According to DFT (LDA), antipolar orthorhombic (Pbca) HfO2 with Y on 6.25% of the cation sites, compensating vacancies on 1.56% of the O sites and uncompensated vacancies on 3.12% of the O sites (stress-free, one quasi-random Hf30Y2O61 cell) (remark: not checked against measurements; an electronic state is unsure) has an energy relative to the polar Pca21 phase of -3.4 meV per formula unit.
At the DFT-PBEsol level, polar orthorhombic (Pca21) HfO2 with Al on 6.25% of the cation sites and Ta on 6.25% of the cation sites ((001) film, in-plane biaxial strain -2%, a single quasi-random Hf28Al2Ta2O64 configuration) (remark: not checked against measurements) shows a computed band gap (counting any defect levels) of 3.73 eV.
At the r²SCAN on r²SCAN+rVV10 geometries level, a free-standing (001) film of 6 cation layers cut from θ (C2/m) Al2O3 (indexed on a 11.8 × 2.9 × 5.6 Å cell, 2×1 cell, with 2 NH3 taken up on each face per 34 Å² cell) (remark: not checked against measurements) shows a surface energy (mean of both faces, relative to the crystal and free NH3 at 0 K) of 0.53 J/m², an energy relative to the bulk α (corundum, R-3c) phase and free NH3 at 0 K of 148.0 meV per cation, an energy of the crystal that it was cut from relative to the bulk α (corundum, R-3c) phase of 54.6 meV per cation and an energy change from the bare film (per NH3 taken up, negative if favorable) of -2.111 eV.
At the r²SCAN+rVV10 level, the reaction Si-O + HF → Si-F + H-O of one molecule with one Si-O bond in Si42C10O64 model of amorphous silicon oxycarbide containing 9 at.% carbon and no hydrogen (averaged over 3 representative bonds) (remark: barely checked against measurements; the glass is a bond-switching model; probably about 0.2 eV too low, to judge by coupled cluster on molecules; at some sites the attacked bond doesn't fully break; at some sites a higher saddle may lie on the way) shows a transition-state energy (relative to the free gas and the empty glass) of 0.82 eV and an activation barrier (from the molecule's lowest state beside the bond) of 1.27 eV.
At the optB88-vdW//r²SCAN+rVV10 level, the reaction [CH3S]* + Ru(tmm)(CO)3 → [CH3S]Ru(tmm)(CO)2* + CO (Ru(tmm)(CO)3 = tricarbonyl(trimethylenemethane)ruthenium) at a full inhibitor layer of methanethiol (bound by MeSH → CH3S* + ½ H2; 6.3 per nm²), less one molecule per cell, on clean Ru(0001) surface (1.57 nm² of surface per supercell) (remark: not checked against measurements; a spectator ligand has slipped on or left its metal) shows a reaction energy (from the separated reactants to the adsorbed products) of -0.35 eV.
At the HSE06 on r²SCAN geometries level, an O atom (bonded to 2 In and 1 Ga; 2.82 Å from the defect) at interstitial H (charge -1; as H on metal; nearest metals In at 1.9 Å, In at 2.1 Å, In at 2.9 Å, In at 3.0 Å and Zn at 3.4 Å) in a-In–Ga–Zn–O with cation ratio In:Ga:Zn = 4:1:1 (remark: such values missed their lab check; a learned potential made the glass; usually not the lowest form at this charge) shows a quadrupole coupling C_Q of ¹⁷O of 5.17 MHz.
At the r²SCAN+SOC + Boltzmann transport with a constant mean free path level, rhombohedral Sr2Au6Zn3 (space group R-3c, no. 167) (structure optimized with r2SCAN) (remark: not checked against measurements) shows a transverse orbital magnetoresistance Δρ/ρ (averaged over three axes, with field times mean free path at 100 T nm) of 5.6 %, a transverse orbital magnetoresistance Δρ/ρ (averaged over three axes, with field times mean free path at 1000 T nm) of 110 %, a longitudinal orbital magnetoresistance Δρ/ρ (averaged over three axes, with field times mean free path at 100 T nm) of 3.2 % and a longitudinal orbital magnetoresistance Δρ/ρ (averaged over three axes, with field times mean free path at 1000 T nm) of 49 %.
According to rev-vdW-DF2 on r²SCAN+rVV10 geometries, one Ti atom on free-standing monolayer 1H-MoS2 with O in place of one S of the upper face (remark: not checked against measurements; assumes that the spin changes freely) has a barrier to pass through the sheet from where it lands (from above) of 2.67 eV and a barrier to pass through the sheet from where it lands (from below) of 1.62 eV.